r²SCAN+rVV10 gives Al8In3WSb12 in P1, no. 1 a net magnetic moment of 0.00 μB/atom.

r²SCAN gives AlZn2Sr2 in Immm, no. 71 a formation energy of -0.26 eV/atom.

r²SCAN predicts that hexaindium heptasulfide (1 0 -2) in P2_1/m, no. 11 (remark: on (10−2), C next to In, H to In and S) has a barrier to splitting adsorbed CH4 in r2SCAN of 1.94 eV, a barrier to splitting gaseous CH4 in r2SCAN of 1.854 eV and a transition-state energy for splitting CH4 in r2SCAN of 1.85 eV.

HSE gives SrZn7O8 in Cm a net magnetic moment of 0.00 μB/atom.